## gas-phase reaction SnHEt3 → SnEt3 + H
a collision-limit estimate on PBE0-D3(BJ) results
remark: not checked against measurements
upper limit of log10 k∞ (k∞ in s⁻¹) at 200 °C: -17.3
upper limit of log10 k∞ (k∞ in s⁻¹) at 300 °C: -11.4
upper limit of log10 k∞ (k∞ in s⁻¹) at 400 °C: -7.3

## gas-phase reaction Re(CF3)(CO)5 → Re(CF3)(CO)4 + CO
a collision-limit estimate on PBE0-D3(BJ) results
remark: not checked against measurements
upper limit of log10 k∞ (k∞ in s⁻¹) at 200 °C: -2.1
upper limit of log10 k∞ (k∞ in s⁻¹) at 300 °C: 1.3
upper limit of log10 k∞ (k∞ in s⁻¹) at 400 °C: 3.7

## the gas-phase reaction SiHMe(OEt)2 → SiMe(OEt)2 + H
a collision-limit estimate on r2SCAN-D4//PBE0-D3(BJ) results
remark: not checked against measurements
upper limit of log10 k∞ (k∞ in s⁻¹) at 200 °C: -24.9
upper limit of log10 k∞ (k∞ in s⁻¹) at 300 °C: -17.6
upper limit of log10 k∞ (k∞ in s⁻¹) at 400 °C: -12.5

## the gas-phase reaction ZnH2 → ZnH + H
a collision-limit estimate on r2SCAN-D4//PBE0-D3(BJ) results
remark: not checked against measurements
upper limit of log10 k∞ (k∞ in s⁻¹) at 200 °C: -18.8
upper limit of log10 k∞ (k∞ in s⁻¹) at 300 °C: -12.6
upper limit of log10 k∞ (k∞ in s⁻¹) at 400 °C: -8.2

## gas-phase reaction Fe(C4H6)(CO)3 → Fe(CO)3 + butadiene, C4H6: butadiene
a collision-limit estimate on CCSD(T)//PBE0-D3(BJ) results
remark: not checked against measurements; a large T1 diagnostic
upper limit of log10 k∞ (k∞ in s⁻¹) at 200 °C: -13.4
upper limit of log10 k∞ (k∞ in s⁻¹) at 300 °C: -7.4
upper limit of log10 k∞ (k∞ in s⁻¹) at 400 °C: -3.1

## gas-phase reaction Mo(thd)3 → Mo(thd)2 + thd, thd: 2,2,6,6-tetramethyl-3,5-heptanedionato
a collision-limit estimate on PBE0-D3(BJ) results
remark: not checked against measurements
upper limit of log10 k∞ (k∞ in s⁻¹) at 200 °C: -23.5
upper limit of log10 k∞ (k∞ in s⁻¹) at 300 °C: -15.6
upper limit of log10 k∞ (k∞ in s⁻¹) at 400 °C: -10.0

## the gas-phase reaction YCl3(AsH3) → YCl3 + AsH3
a collision-limit estimate on ωB97M(2)//PBE0-D3(BJ) results
remark: not checked against measurements
upper limit of log10 k∞ (k∞ in s⁻¹) at 200 °C: 8.6
upper limit of log10 k∞ (k∞ in s⁻¹) at 300 °C: 10.1
upper limit of log10 k∞ (k∞ in s⁻¹) at 400 °C: 11.1

## gas-phase reaction TiI → Ti + I
a collision-limit estimate on r2SCAN-D4//PBE0-D3(BJ) results
remark: not checked against measurements; a ground state's spin is unsure
upper limit of log10 k∞ (k∞ in s⁻¹) at 200 °C: -24.1
upper limit of log10 k∞ (k∞ in s⁻¹) at 300 °C: -17.4
upper limit of log10 k∞ (k∞ in s⁻¹) at 400 °C: -12.7

## gas-phase reaction AlMe2(SMe) → AlMe2 + SMe
a collision-limit estimate on CCSD(T)//PBE0-D3(BJ) results
remark: not checked against measurements
upper limit of log10 k∞ (k∞ in s⁻¹) at 200 °C: -24.7
upper limit of log10 k∞ (k∞ in s⁻¹) at 300 °C: -17.3
upper limit of log10 k∞ (k∞ in s⁻¹) at 400 °C: -12.1

## gas-phase reaction SeCl(NEtMe) → SeCl + NEtMe
a collision-limit estimate on PBE0-D3(BJ) results
remark: not checked against measurements
upper limit of log10 k∞ (k∞ in s⁻¹) at 200 °C: -5.9
upper limit of log10 k∞ (k∞ in s⁻¹) at 300 °C: -1.7
upper limit of log10 k∞ (k∞ in s⁻¹) at 400 °C: 1.3

## gas-phase reaction GeHEt3 → GeEt3 + H
a collision-limit estimate on PBE0-D3(BJ) results
remark: not checked against measurements
upper limit of log10 k∞ (k∞ in s⁻¹) at 200 °C: -21.0
upper limit of log10 k∞ (k∞ in s⁻¹) at 300 °C: -14.4
upper limit of log10 k∞ (k∞ in s⁻¹) at 400 °C: -9.7

## the gas-phase reaction Y(tBu)3 → Y(tBu)2 + tBu
a collision-limit estimate on CCSD(T)//PBE0-D3(BJ) results
remark: not checked against measurements
upper limit of log10 k∞ (k∞ in s⁻¹) at 200 °C: -6.9
upper limit of log10 k∞ (k∞ in s⁻¹) at 300 °C: -2.1
upper limit of log10 k∞ (k∞ in s⁻¹) at 400 °C: 1.2

## gas-phase reaction SnH(NMe2)3 → Sn(NMe2)3 + H
a collision-limit estimate on ωB97M-V//PBE0-D3(BJ) results
remark: not checked against measurements
upper limit of log10 k∞ (k∞ in s⁻¹) at 200 °C: -15.3
upper limit of log10 k∞ (k∞ in s⁻¹) at 300 °C: -9.7
upper limit of log10 k∞ (k∞ in s⁻¹) at 400 °C: -5.8

## gas-phase reaction Ti(MeCp)(OEt)3 → Ti(MeCp)(OEt)2 + OEt
a collision-limit estimate on ωB97M-V//PBE0-D3(BJ) results
remark: not checked against measurements; unsure, as CCSD(T) disagrees
upper limit of log10 k∞ (k∞ in s⁻¹) at 200 °C: -16.6
upper limit of log10 k∞ (k∞ in s⁻¹) at 300 °C: -10.0
upper limit of log10 k∞ (k∞ in s⁻¹) at 400 °C: -5.4

## gas-phase reaction AsMe2(NCO) → AsMe2 + NCO
a collision-limit estimate on ωB97M(2)//PBE0-D3(BJ) results
remark: not checked against measurements
upper limit of log10 k∞ (k∞ in s⁻¹) at 200 °C: -20.0
upper limit of log10 k∞ (k∞ in s⁻¹) at 300 °C: -13.3
upper limit of log10 k∞ (k∞ in s⁻¹) at 400 °C: -8.6

## gas-phase reaction Rh(MeCp)(CO)2 → Rh(CO)2 + MeCp
a collision-limit estimate on PBE0-D3(BJ) results
remark: not checked against measurements
upper limit of log10 k∞ (k∞ in s⁻¹) at 200 °C: -18.4
upper limit of log10 k∞ (k∞ in s⁻¹) at 300 °C: -11.6
upper limit of log10 k∞ (k∞ in s⁻¹) at 400 °C: -6.8

## gas-phase reaction BH2(tBu) → BH2 + tBu
a collision-limit estimate on r2SCAN-D4//PBE0-D3(BJ) results
remark: not checked against measurements
upper limit of log10 k∞ (k∞ in s⁻¹) at 200 °C: -21.2
upper limit of log10 k∞ (k∞ in s⁻¹) at 300 °C: -14.2
upper limit of log10 k∞ (k∞ in s⁻¹) at 400 °C: -9.3

## gas-phase reaction TaMe → Ta + Me
a collision-limit estimate on CCSD(T)//PBE0-D3(BJ) results
remark: not checked against measurements; spin-orbit coupling is treated only roughly
upper limit of log10 k∞ (k∞ in s⁻¹) at 200 °C: -7.3
upper limit of log10 k∞ (k∞ in s⁻¹) at 300 °C: -3.4
upper limit of log10 k∞ (k∞ in s⁻¹) at 400 °C: -0.6

## gas-phase reaction SiCpF3 → SiF3 + Cp
a collision-limit estimate on CCSD(T)//PBE0-D3(BJ) results
remark: not checked against measurements
upper limit of log10 k∞ (k∞ in s⁻¹) at 200 °C: -18.5
upper limit of log10 k∞ (k∞ in s⁻¹) at 300 °C: -11.8
upper limit of log10 k∞ (k∞ in s⁻¹) at 400 °C: -7.2

## gas-phase reaction ZrF4(OMe2) → ZrF4 + Me2O
a collision-limit estimate on ωB97M-V//PBE0-D3(BJ) results
remark: not checked against measurements
upper limit of log10 k∞ (k∞ in s⁻¹) at 200 °C: 8.1
upper limit of log10 k∞ (k∞ in s⁻¹) at 300 °C: 9.7
upper limit of log10 k∞ (k∞ in s⁻¹) at 400 °C: 10.8

## gas-phase reaction ZnCl(OSiH3) → ZnCl + OSiH3
a collision-limit estimate on PBE0-D3(BJ) results
remark: not checked against measurements
upper limit of log10 k∞ (k∞ in s⁻¹) at 200 °C: -26.9
upper limit of log10 k∞ (k∞ in s⁻¹) at 300 °C: -19.1
upper limit of log10 k∞ (k∞ in s⁻¹) at 400 °C: -13.6

## gas-phase reaction Ti(OMe)4(NMe3) → Ti(OMe)4 + NMe3
a collision-limit estimate on ωB97M(2)//PBE0-D3(BJ) results
remark: not checked against measurements; at the collision or kT/h limit
upper limit of log10 k∞ (k∞ in s⁻¹) at 300 °C: 13.1

## gas-phase reaction CoCl2(PMe3) → CoCl2 + PMe3
a collision-limit estimate on PBE0-D3(BJ) results
remark: not checked against measurements; a ground state's spin is unsure
upper limit of log10 k∞ (k∞ in s⁻¹) at 200 °C: 2.1
upper limit of log10 k∞ (k∞ in s⁻¹) at 300 °C: 4.6
upper limit of log10 k∞ (k∞ in s⁻¹) at 400 °C: 6.5

## gas-phase reaction [Lu(OEt)3]2 → 2 Lu(OEt)3
a collision-limit estimate on r2SCAN-D4//PBE0-D3(BJ) results
remark: not checked against measurements
upper limit of log10 k∞ (k∞ in s⁻¹) at 200 °C: -9.8
upper limit of log10 k∞ (k∞ in s⁻¹) at 300 °C: -4.0
upper limit of log10 k∞ (k∞ in s⁻¹) at 400 °C: 0.2